Simulation summary

compound	case	functional	remark	result
the reaction Ru(chd)(CO)3* → Ru(CO)3* + chd* on Ru(10-15)	chd: 1,3-cyclohexadiene	rev-vdW-DF2	this method missed its lab check; the barrier may be far too high, as the path may not begin at the reactant's lowest pose; it probably has a faster way to split; DFT didn't follow the whole path	E_a from the adsorbed reactant 1.11 eV
HCHO(ads) → HCO(ads) + H(ads) on Mo(110) at an O precoverage of 10.7 nm⁻²	1.12 nm² cell	r²SCAN+rVV10//rev-vdW-DF2	the same calculation in rev-vdW-DF2 missed its lab check on clean surfaces' barriers; the layer has a lower arrangement that the search missed	E_a from the adsorbed reactant 0.88 eV; TS energy shift, covered minus clean surface, gas-referenced 0.85 eV
fragmentation of Rh(100)-bound SiH2OC(CF3)(CHC(CF3)(O)) into SiH2 and hexafluoroacetylacetonate (hfac) adsorbates	hfac: hexafluoroacetylacetonate	rev-vdW-DF2	this method missed its lab check; the saddle is mainly another motion than the bond's breaking; a reactant or product has no intact minimum; further bonds break past the saddle	E_a from the adsorbed reactant 0.02 eV
reaction Ir(EtCp)(cod)* → Ir(EtCp)* + cod* on Ir(211) precovered with 7.7 O per nm²	1.82 nm² cell, cod: 1,5-cyclooctadiene	optB88-vdW//rev-vdW-DF2	the same calculation in rev-vdW-DF2 missed its lab check on clean surfaces' barriers	E_a from the adsorbed reactant 1.18 eV